Simulation summary

harmonic transition-state theory on rev-vdW-DF2 predicts that CH$_2$CHNH$_2$* → CHCHNH$_2$* + H* on the Si-terminated NiSi$_2$(111) surface (remark: this method missed its lab check on barriers) has a log10 of the rate constant of the forward reaction in s⁻¹ at 200 °C of 3.1, a log10 of the rate constant of the forward reaction in s⁻¹ at 300 °C of 5.2, a log10 of the rate constant of the forward reaction in s⁻¹ at 400 °C of 6.7, a log10 of the site-normalized backward rate constant in s⁻¹ at unit coverages, 300 °C of 3.2 and a log10 of the reactive sticking probability at 300 °C of -4.7.
optB88-vdW//rev-vdW-DF2 gives H$_2$(a) → 2 H(a) over Rh(111) predosed with Cl to 7.0 atoms/nm² (periodic surface cell of 1.01 square nanometres) (remark: not checked against measurements) a reaction energy for separately adsorbed reactants and products of -0.31 eV.
HSE06 gives KAu$_5$ in P6/mmm, hexagonal (r²SCAN geometry) a Fermi velocity averaged over the Fermi surface of 12.3 ×10⁵ m/s.
DD-PBE0 on HSE06 geometries gives $\mathrm{F_{C}}$ in diamond (C) (charge -1, spin 1, about C3v symmetry, nucleus: C with 4 C at 1.53 to 1.55 Å, 2.34 Å from the atom with the most spin, mean of 6 alike) a carbon-13 contact hyperfine coupling of 14.2 MHz, an axial component b of the carbon-13 hyperfine tensor (A∥ = a + 2b) of 1.54 MHz and a spin density integrated over the atom's Voronoi cell of 0.025 electrons.
RPBE//rev-vdW-DF2 predicts that Al(CH$_3$)$_2$Cl* + CuI* -> Al(CH$_3$)$_2$ClI* + Cu* on Al-terminated θ-CuAl$_2$ (001) (remark: this method puts whole depositions too far uphill; the surface itself rearranges) has a reaction energy for separately adsorbed reactants and products of 0.36 eV.
r²SCAN+rVV10 gives the reaction Si2H6 → SiH2(SiH3)* + H* on bare Si(100), with buckled dimers (p(2×2)) (1.18 nm² cell) a Si-Si separation at the saddle point (bond formed in the reaction) of 2.97 Å, a d$_{TS}$(H–Si) of the bond formed in the reaction of 1.85 Å, a Si–H separation at the saddle point for the bond that breaks of 1.62 Å, a lower bound on ν$_{imag}$ of the transition state of 86 cm-1 and a ZPE correction to the transition-state energy, relative to the separated reactants of -0.02 eV.
rev-vdW-DF2//r²SCAN+rVV10 gives Zr(NMe2)4 adsorbed on amorphous SiO2 with 4.1 OH per nm² (coverage 0.69 per nm², reacted: ZrC8H26N4 (with H2 from the surface, on O)) (remark: the same calculation in r2SCAN+rVV10 missed its lab check; one small patch, and a learned potential made the glass; the surface is metastable, as it has a lower form; other products may be lower) an energy of reactive adsorption from the gas phase, negative for exothermic adsorption of -3.34 eV.
DD-r²SCAN predicts that $\mathrm{V_{N}}$ in AlN (M$_{tot}$ = 0 μ_B at q = -1, M$_{tot}$ = 1 μ_B at q = -2) (remark: the spin is unsure) has a mass-weighted atomic displacement between the relaxed -1 and -2 charge states of 2.93 amu^½ Å and a peak atomic displacement for the -1/-2 charge-state pair of 0.25 Å.
RPBE//rev-vdW-DF2 predicts that SiH$_2$N(CH$_3$)$_2$* → SiHN(CH$_3$)$_2$* + H* on the Sc/Si-terminated ScSi(010) surface (lattice constants c < a < b) (remark: not checked against measurements; the program warned about an electronic state) has a reaction energy for separately adsorbed reactants and products of -0.08 eV.
r2SCAN predicts that a Ga atom (bonded to 5 O at 1.86 to 2.04 Å) in melt-quenched amorphous InGaZnO$_4$ (quench rate 3 K/ps) (pristine structure from quench run 7) (remark: such values missed their lab check; a learned potential made the glass) has a ⁷¹Ga quadrupole coupling C_Q (eQV_zz/h) of -13.0 MHz and an EFG tensor asymmetry of 0.77.
rev-vdW-DF2 on r²SCAN+rVV10 geometries predicts that the reaction Si-O + H2O → Si-OH + H-O of one molecule with one Si-O bond in CaMgSi$_2$O$_6$ with an amorphous structure (attack on Si with 4 O ligands, at one bond of length 1.61 Å selected for a low TS, leaving O attached to 1 Si and 3 Ca at 94°, 105° and 136° relative to the bond) (remark: barely checked against measurements; a learned potential made the glass; other bonds change too; probably about 0.2 eV too low, to judge by coupled cluster on molecules; the search is unsure in glasses with a metal; the highest of 2 saddles; the attacked bond doesn't fully break) has a reaction barrier measured from the free molecule and the empty glass of 0.31 eV.
RPBE//rev-vdW-DF2 gives adsorbed Al(C$_2$H$_5$)$_2$(CH$_3$O) on Al-terminated Al$_3$Ta(110) (remark: the same calculation in rev-vdW-DF2 missed its lab check; some starts fell apart, so it may be short-lived) an E$_{ads}$ (negative if bound) of -0.85 eV and an E$_f$ (vs. Al(s), CH$_4$(g), H$_2$O(g), H$_2$(g)) of 3.03 eV.
harmonic transition-state theory on rev-vdW-DF2 gives the reaction CH2C(CH)O* → CHC(CH)O* + H* on Ru(10-15) (remark: this method missed its lab check on barriers) a log10 of the rate constant of the forward reaction in s⁻¹ at 200 °C of 5.9, a log10 of the rate constant of the forward reaction in s⁻¹ at 300 °C of 7.2, a log10 of the rate constant of the forward reaction in s⁻¹ at 400 °C of 8.1 and a log10 of the site-normalized backward rate constant in s⁻¹ at unit coverages, 300 °C of 6.9.
r²SCAN+rVV10//rev-vdW-DF2 predicts that TaNBr$_3$* decomposition to TaBr$_3$* + N* on the N termination of ε-TaN(10$\bar{1}$1) (remark: the same calculation in rev-vdW-DF2 missed its lab check; the saddle has no imaginary mode on a rigid slab; the barrier may be too low, as DFT didn't follow the whole path) has an intrinsic activation energy of the surface step, from the adsorbed reactant of 1.85 eV.
r2SCAN predicts that an O vacancy with added F near the interface of SiO2 on the polar faces of GaN (0.7 Å into amorphous SiO$_2$ from interface 1 (Ga face, (0001), of GaN)) (remark: one site in one model; one charge is only metastable; the same calculation in HSE06 missed its lab check) has a 0/-1 trap level above the GaN valence band edge of 2.87 eV.
PBE0-D3(BJ)//ωB97X-D3(BJ) gives H⁻ formation from gaseous SnHCl by electron-induced ion-pair dissociation, leaving SnCl⁺ (remark: not checked against measurements) a thermodynamic energy threshold E$_{thr}$ at 0 K of 9.03 eV.
DD-r²SCAN predicts that $\mathrm{Os_{Al}}$ in corundum (Al$_2$O$_3$) (M$_{tot}$ = 3 μ_B at q = +2, M$_{tot}$ = 2 μ_B at q = +1) (remark: such values missed their lab check) has a vertical emission energy for radiative capture of an electron by the defect in charge state +2 of 5.86 eV, a vertical photoionization energy for electron emission from charge state +1 of 8.09 eV, a vertical photoluminescence energy for hole capture at charge +1 of 2.06 eV and a vertical optical transition energy for hole ionization at q = +2 of 4.29 eV.
transition-state theory on optB88-vdW//r²SCAN+rVV10 predicts that the reaction O-H* + Hf(MeCp)2Me2 → O-Hf(MeCp)2Me* + CH4 (Hf(MeCp)2Me2 = dimethylbis(methylcyclopentadienyl)hafnium) at a full inhibitor layer of bis(dimethylamino)dimethylsilane (bound by SiMe2(NMe2)2 + H* → SiC4H12N* + C2H7N; 1.7 per nm²) on a-HfO$_2$ with an OH site density of 6.7 sites/nm² (supercell area 1.19 nm², p$_{gas}$ = 10 Pa) (remark: not checked against measurements; crowded by its periodic images; one patch of a glass that a learned potential made; with estimated vibrations) has a log10 of the net turnover frequency in s⁻¹ at 150 °C, neglecting competing reactions of -13.7, a log10 of the net turnover frequency in s⁻¹ at 250 °C, neglecting competing reactions of -11.7 and a log10 of the net turnover frequency in s⁻¹ at 350 °C, neglecting competing reactions of -10.3.
ωB97M-V/C-PCM//B3LYP-D4 gives the aqueous reaction H3PO4 + Ga(OH)2(OGaF(OH)(H2O))(H2O) → P(O)(OH)2(OGaF(OH)(H2O)) + Ga(OH)3(H2O) (un-ionized molecules at 1 M in pure water, without explicit solvation) (remark: checked against only a few measurements) a Gibbs free energy of reaction at 25 °C of 5.3 kJ/mol.
ωB97M-V//ωB97X-D3(BJ) predicts that gaseous WO2(OH)(OtBu) (name: (tert-butoxo)(hydroxo)dioxotungsten) (remark: not checked against measurements) has an IE_v of 10.75 eV, an adiabatic ionization energy (AIE) of 9.91 eV, an EA_adiab of 1.05 eV and an anion VDE of 2.44 eV.
HSE06+rVV10 on r²SCAN+rVV10 geometries predicts that one Au atom on free-standing monolayer 1H-MoTe2 with one Mo vacancy (remark: not checked against measurements; a trap on the path costs more to leave; leaving the opening costs more) has an out-of-plane migration barrier through the layer from the landing site of 0.56 eV.
scalar-relativistic CCSD(T) predicts that an isolated neutral B–Ta atom pair (lowest-lying state found, classical elastic scattering, repulsive part of the interaction, vs. relative kinetic energy) (remark: not checked against measurements; less sure, as one determinant describes the pair poorly) has a σ$_{MT}$(E = 100 eV) of 2.50 Å², a σ$_{MT}$(E = 300 eV) of 1.46 Å², a σ$_{MT}$(E = 1000 eV) of 0.704 Å² and a σ$_{MT}$(E = 3000 eV) of 0.321 Å².
PBE0-D3(BJ)/SMD//B3LYP-D4 with no outer waters and a literature proton hydration energy gives [SbCl(OH)$_2$](aq) + H$_2$O ⇌ [SbCl(OH)$_3$]⁻(aq) + H⁺(aq) (remark: the same calculation in ωB97M-V/SMD missed its lab check; the method's mean absolute error on like measurements is 4.1 log units) a −log₁₀ K$_a$ (T = 25 °C) of 7.3.
LAK on r²SCAN geometries predicts that an O atom (bonded to 3 Ga at 1.83 to 1.96 Å) in glassy Ga$_2$O$_3$ (pristine structure from quench run 1) (remark: such values missed their lab check; a learned potential made the glass) has a C_Q(¹⁷O) of 5.38 MHz.